Simulation summary

crystal  symmetry  theory  remark  result
FePt  R-3m  r2SCAN  -  ΔE for the lowest-energy site swap of two unlike atoms -0.40 eV
Ga2GeTe4  I-4  r2SCAN+rVV10  -  density 5.20 g/cm^3; energy relative to competing phases 109 meV per atom; cohesion energy 3.06 eV atom⁻¹
DyAgSe2  I41md  HSE06  4f levels left out  computed smallest valence-to-conduction band separation at the same k-point 2.47 eV; computed E_gap with SO coupling 1.42 eV
La5Te4I  R-3m  r2SCAN+rVV10  -  formation energy -1.70 eV atom⁻¹